DFT results

harmonic transition-state theory on r2SCAN+rVV10//rev-vdW-DF2 gives loss of one H atom from adsorbed HCN to the surface, forming CN* and H*, on Al-terminated Ni2Al3(10-11) (remark: the same calculation in rev-vdW-DF2 missed its lab check on barriers) a log10 of the forward rate constant in s⁻¹ (200 °C) of -0.4, a log10 of the forward rate constant in s⁻¹ (300 °C) of 2.0, a log10 of the forward rate constant in s⁻¹ (400 °C) of 3.8, a log10 of the backward rate constant in s⁻¹ (300 °C, per site at unit coverages) of 5.4 and a log10 of the reaction probability per collision from the gas (300 °C) of 0.0.